DFT results

rev-vdW-DF2//r2SCAN+rVV10 predicts that the reaction HfCp(NMe2)3 → Hf(C5H5)(NMe2)2* + NMe2* (HfCp(NMe2)3 = (cyclopentadienyl)tris(dimethylamido)hafnium) at a full inhibitor layer of aniline (bound by aniline → C6H6N* + ½ H2; 1.9 per nm²) on bare Ru(0001) (1.57 nm² cell) (remark: not checked against measurements; an unconfirmed saddle) has a transition-state energy (relative to the separated reactants) of 1.44 eV, an activation barrier (from the adsorbed state) of 2.38 eV and a shift of the transition-state energy by the inhibitor (inhibited less uninhibited surface, each at its best site) of 3.21 eV. rev-vdW-DF2//r2SCAN+rVV10 gives the reaction [C5H9O2]* + MoO2Cl2 → Cl* + [C5H9O2]MoO2Cl at a full inhibitor layer of pivalic acid (bound by tBuCOOH + OH* → C5H9O2* + H2O; 3.6 per nm²), less one molecule per cell, on amorphous Al$_2$O$_3$ with 7.2×10¹⁴ OH/cm² (1.11 nm² surface unit cell) (remark: not checked against measurements; from a constrained structure, not a true saddle; one patch of a glass that a learned potential made; the products lie above the transition state; the slab has a lower form) a transition-state energy (relative to the separated reactants) of 1.08 eV. r2SCAN+rVV10 predicts that the reaction O-H* + Ru(tmm)(CO)3 → O-Ru(CO)3(tmm·H)* (Ru(tmm)(CO)3 = tricarbonyl(trimethylenemethane)ruthenium) at a full inhibitor layer of acetic acid (bound by AcOH + OH* → C2H3O2* + H2O; 3.8 per nm²), less one molecule per cell, on model ruthenium native oxide, disordered RuO$_2$ on Ru(0001), OH density 3.8 per nm² (1.57 nm² surface unit cell) (remark: not checked against measurements; one patch of a glass that a learned potential made; other bonds change too; the reference layer relaxed to a lower form) has a transition-state energy (relative to the separated reactants) of 0.49 eV, an activation barrier (from the adsorbed state) of 1.32 eV, a shift of the transition-state energy by the inhibitor (inhibited less uninhibited surface, each at its best site) of 0.58 eV and a reaction energy (from the separated reactants to the adsorbed products) of -0.24 eV. rev-vdW-DF2//r2SCAN+rVV10 gives the reaction [CH3S]* + MoCl5 → Cl* + [CH3S]MoCl4 at a full inhibitor layer of methanethiol (bound by MeSH → CH3S* + ½ H2; 8.1 per nm²), less one molecule per cell, on clean (110) surface of tungsten (1.48 nm² surface unit cell) (remark: not checked against measurements; from a constrained structure, not a true saddle; the products lie above the transition state; the reference layer relaxed to a lower form) a transition-state energy (relative to the separated reactants) of -0.51 eV. r2SCAN+rVV10 gives the reaction Ru(tmm)(CO)3 → Ru(tmm)(CO)2* + CO* (Ru(tmm)(CO)3 = tricarbonyl(trimethylenemethane)ruthenium) at a full inhibitor layer of butylphosphonic acid (bound by BuPO3H2 → PC4H10O3* + ½ H2; 5.4 per nm²) on clean (111) surface of copper (1.48 nm² surface unit cell) (remark: not checked against measurements; a higher saddle may lie on the way; a surface atom is drawn up, over an unknown barrier; an unconfirmed saddle; the inhibitors move aside, over an unknown barrier) a transition-state energy (relative to the separated reactants) of 2.99 eV, an activation barrier (from the adsorbed state) of 3.37 eV and a shift of the transition-state energy by the inhibitor (inhibited less uninhibited surface, each at its best site) of 3.75 eV. optB88-vdW//r2SCAN+rVV10 predicts that the reaction [C5H9O2]* + MoCl5 → Cl* + [C5H9O2]MoCl4* at a full inhibitor layer of pivalic acid (bound by tBuCOOH → C5H9O2* + ½ H2; 3.9 per nm²) on pristine (100) surface of TiN (1.78 nm² surface unit cell) (remark: not checked against measurements; from a constrained structure, not a true saddle; the reference layer relaxed to a lower form) has a transition-state energy (relative to the separated reactants) of 2.42 eV. ωB97M-V//r2SCAN+rVV10 gives the reaction O-H* + HfCp(NMe2)3 → O-Hf(C5H5)(NMe2)2* + HNMe2 (HfCp(NMe2)3 = (cyclopentadienyl)tris(dimethylamido)hafnium) at a full inhibitor layer of trimethoxy(propyl)silane (bound by Si(nPr)(OMe)3 + H* → SiC5H13O2* + CH4O; 2.5 per nm²), less one molecule per cell, on amorphous HfO$_2$ with 6.7×10¹⁴ OH/cm² (1.19 nm² surface unit cell) (remark: not checked against measurements; one patch of a glass that a learned potential made) a transition-state energy (relative to the separated reactants) of 0.34 eV, an activation barrier (from the adsorbed state) of 1.52 eV, a shift of the transition-state energy by the inhibitor (inhibited less uninhibited surface, each at its best site) of 2.15 eV, a reaction energy (from the separated reactants to the adsorbed products) of -0.56 eV and a reaction energy (from the separated reactants to the separated products) of -0.50 eV. r2SCAN on r2SCAN+rVV10 geometries predicts that the reaction Si-O + NH3 → Si-NH2 + H-O of one molecule with one Si-O bond in a-SiO$_2$ (lowest located in a site search for this bond type) (remark: barely checked against measurements; a learned potential made the glass; probably about 0.2 eV too low, to judge by coupled cluster on molecules) has a transition-state energy (relative to the free gas and the empty glass) of 0.48 eV. r2SCAN on r2SCAN+rVV10 geometries predicts that the reaction B-O + H2O → B-OH + H-O of one molecule with one B-O bond in borosilicate glass with an atomic ratio B:Si = 4:15 (modeled as Si$_{30}$B$_8$O$_{72}$) (single site picked for low TS energy, d(B–O) = 1.36 Å, attacked B coordination 3 O, leaving O coordination 1 B + 1 Si, ∠B–O–Si = 141°) (remark: barely checked against measurements; the glass is a bond-switching model; probably about 0.2 eV too low, to judge by coupled cluster on molecules) has a transition-state energy (relative to the free gas and the empty glass) of 0.48 eV and an activation barrier (from the molecule's lowest state beside the bond) of 0.87 eV. r2SCAN+rVV10 predicts that the reaction N-H* + SiCl4 → N-SiCl3* + HCl on amorphous Si$_3$N$_4$ film surface with NH$_2$ and NH site densities of 4.3 and 4.3 nm⁻², respectively (1.16 nm² surface unit cell) (remark: this method missed its lab check on barriers; its edge-sharing tetrahedra may be unusually reactive; one patch of a glass that a learned potential made; the slab has a lower form) has a transition-state energy (relative to the separated reactants) of -0.38 eV.